DFT results

| Compound | Symmetry | System | Functional | Remark | Result |
|---|---|---|---|---|---|
| Ta3Nb2V2N7 | P3m1 | - | HSE06 hybrid DFT | - | computed ε(lowest unoccupied) − ε(highest occupied) 0.000 eV |
| SrAuBi2 | P4/nmm | - | r2SCAN+SOC | doubtful: it includes the strain energy of another functional's geometry | E_f -0.54 eV atom⁻¹ |
| InScZn2K2Cl12 | #5 | - | r2SCAN meta-GGA | - | ΔE_mix vs. P312 KZnInCl6 and P312 KZnScCl6 -0.029 meV per atom |
| Pt3Zr5 | #193 | Nb_Zr defect (8-fold site), 1 out of 20 | r2SCAN meta-GGA | - | substitution energy 0.23 eV |